{"formula": "purple plague (Al2Au)", "sg": "Fm-3m, cubic", "case": "+2% (001) biaxial strain, out-of-plane dimension fixed", "xc": "WC", "density of states N(E) averaged over approximately EF ± 0.2 eV [states/eV per atom]": 0.309, "average Fermi velocity [10⁵ m/s]": 10.76}